Simulation summary

Q: What does PBE give for Cu3TaSe2S2 (P-4m2, #115)?
A: The E_form is -0.6 eV/atom.

Task: estimate the r2SCAN+rVV10 result for Li2ZnSiSe4 (Pc, #7).
Answer: E_form -1.0 eV/atom

Q: What does r2SCAN+U give for Fe7O12 (P-1, #2)?
A: The E_form is -1.4 eV/atom.

Task: estimate the PBEsol result for Ca5V4O9 (C2/m).
Answer: E_form -2.4 eV/atom

Q: What does r2SCAN give for KGeOsO5 (C2/c, #15)?
A: The E_form is -1.5 eV/atom.

Q: What does r2SCANh give for Rb2NiMnCl6 (P4/mmm)?
A: The E_form is -1.8 eV/atom.

Task: estimate the PBE result for Na2NiO3 (C2/m, #12).
Answer: E_form -1.2 eV/atom

Task: estimate the r2SCAN result for Th3Co2Si7 (Cmmm, #65).
Answer: E_form -0.6 eV/atom

Task: estimate the r2SCAN+U result for LaFeMoO6 (P21/m).
Answer: E_form -2.5 eV/atom

Q: What does PBE give for CaPdSn2 (Cmcm)?
A: The E_form is -0.7 eV/atom.

Task: estimate the r2SCAN+U result for NaBaVO4 (sodium barium orthovanadate) (P2_1/c, #14).
Answer: E_form -2.8 eV/atom

Q: What does r2SCAN+rVV10 give for TiOSe (P4/nmm, #129)?
A: The E_form is -2.2 eV/atom.

Task: estimate the rev-vdW-DF2 result for TiTe3 (titanium tritelluride) (P2_1/m, #11).
Answer: E_form -0.5 eV/atom

Task: estimate the r2SCAN+rVV10 result for Mg2NBr (R-3m, #166).
Answer: E_form -1.2 eV/atom

Task: estimate the r2SCAN result for NaRhGeO4 (Pnma, #62).
Answer: E_form -1.5 eV/atom

Task: estimate the r2SCAN result for RbMgSb (P4/nmm, #129).
Answer: E_form -0.7 eV/atom

Task: estimate the r2SCAN+rVV10 result for LiSrBr3 (Pnma).
Answer: E_form -2.2 eV/atom

Task: estimate the PBE result for KCuMnSe2 (Cccm).
Answer: E_form -0.7 eV/atom

Q: What does r2SCAN+rVV10 give for Nb2V2O7F5 (P1, #1)?
A: The E_form is -2.9 eV/atom.

Task: estimate the PBE result for CaAu (Pnma).
Answer: E_form -0.8 eV/atom

Q: What does r2SCAN give for AgCa2F7 (P-1)?
A: The E_form is -3.0 eV/atom.

Task: estimate the PBE result for Cr2Rh4ZnGe (P4/mmm, #123).
Answer: E_form -0.3 eV/atom

Task: estimate the r2SCAN result for Ti2MoAl (I4/mmm).
Answer: E_form -0.3 eV/atom

Q: What does r2SCAN give for Li5InO4 (Fmmm, #69)?
A: The E_form is -1.9 eV/atom.